rutile TaO2 (P42/mnm), (111) surface | DFT (r2SCAN) | surface energy 1.3 J/m2
BaNiZn$_2$ (010) (Cmcm), non-spin-polarized | DFT (r2SCAN) | surface energy 0.6 J/m2
CuNbO3F (P-1), (1-10) surface | r²SCAN+U | surface energy 0.8 J/m2
Mg$_3$Pd$_4$Sb (0001) (R-3m) | r²SCAN+rVV10 | surface energy 1.3 J/m2
Zn16Si16CSb31 (C2), (310) surface | DFT (r2SCAN) | surface energy 0.7 J/m2
Lu$_2$IrIn (111) (Fm-3m) | DFT (r2SCAN) | surface energy 1.0 J/m2
Hf$_2$ON$_2$ (-311) (P1) | DFT (r2SCAN) | surface energy 1.5 J/m2
sodium dysprosium tungstate(100) surface (I$\bar{4}$) | DFT (r2SCAN) | surface energy 1.0 J/m2
Sc16Co24NiIr7 (C2/m), (110) surface | DFT (r2SCAN) | surface energy 2.2 J/m2
Ti3Mn2Rh (P-3m1), (10-10) surface | DFT (r2SCAN) | surface energy 2.2 J/m2
PdGa$_3$(NO$_2$)$_4$(NO$_3$)$_{16}$ (20-1) (C2) | r²SCAN+rVV10 (remark: perhaps lowered by a distortion) | surface energy 0.3 J/m2
Fe6Co (R-3m), (01-12) surface | DFT (r2SCAN) | surface energy 2.6 J/m2
SrCu2O4 (P4/mnc), (100) surface | DFT (r2SCAN) | surface energy 0.4 J/m2
ZrFe$_3$Ge$_2$ (10-14) (P6$_3$/mmc) | DFT (r2SCAN) | surface energy 1.7 J/m2
Hf3PdN (Cmcm), (010) surface | DFT (r2SCAN) | surface energy 2.3 J/m2
Rh$_2$PtSn$_4$ (20-1) (C2/m) | DFT (r2SCAN) | surface energy 1.0 J/m2
Ti$_2$VO$_5$ (31-4) (C2/c) | r²SCAN+U+rVV10 | surface energy 1.6 J/m2
Ti6ZnSb (Pm-3), (221) surface | DFT-PBEsol | surface energy 2.0 J/m2
MnGa$_7$Si$_8$O$_{28}$ (1-11) (P1) | DFT (r2SCAN) | surface energy 1.0 J/m2
LaSnH (021) (Cmcm) | DFT (r2SCAN) | surface energy 0.8 J/m2
PZT 50/50 (Pb$_2$ZrTiO$_6$) (P4mm), (110) slab | r²SCAN+rVV10 | surface energy 1.2 J/m2
Hf4BN3 (Pm-3m), (100) surface | DFT (r2SCAN) | surface energy 1.7 J/m2
NaNi4As3 (P4/mmm), (103) surface, no spin | DFT (r2SCAN) | surface energy 0.6 J/m2
CaFe2O4-type strontium scandate (410) | DFT (r2SCAN) | surface energy 1.4 J/m2